compound; space group; functional; result; measured
CrSi2O5; No. 12; r2SCAN+U+rVV10; "density ρ 2.69 g/cm3; energy above the lowest-energy combination of other phases 85 meV atom⁻¹"; -
V3O5; P2/c; r2SCAN+U; "density ρ 4.69 g/cm3; energy above the lowest-energy combination of other phases -12 meV atom⁻¹"; density 4.72 g/cm³ (low-temperature phase, 298 K, calculated from X-ray cell)
Ru2Nb2O5; No. 11; DFT-r2SCAN; "density ρ 6.16 g/cm3; energy of cohesion 6.47 eV per atom; total density of states (TDOS) at EF 0.319 per eV per atom"; -
K2SrTc2O5F2; No. 139; DFT-r2SCAN; "density ρ 4.81 g/cm3; energy above the lowest-energy combination of other phases 22 meV atom⁻¹; energy of cohesion 5.05 eV per atom"; -
HfZr8Os3B12; No. 25; DFT-r2SCAN; "density ρ 9.21 g/cm3; energy above the lowest-energy combination of other phases 51 meV atom⁻¹; energy of cohesion 7.19 eV per atom; total density of states (TDOS) at EF 0.19 per eV per atom"; -
K4LiBi11Fe12O38; No. 216; r2SCAN+rVV10; "density ρ 6.55 g/cm3; energy above the lowest-energy combination of other phases 114 meV atom⁻¹; energy of cohesion 4.52 eV per atom"; -
Cu2NiWS5; No. 72; r2SCAN+rVV10; "density ρ 4.67 g/cm3; energy above the lowest-energy combination of other phases 125 meV atom⁻¹; energy of cohesion 4.54 eV per atom"; -
Fe21Pd7N6; No. 148; DFT-r2SCAN; "density ρ 8.46 g/cm3; energy above the lowest-energy combination of other phases 14 meV atom⁻¹; energy of cohesion 4.70 eV per atom; total density of states (TDOS) at EF 0.62 per eV per atom"; -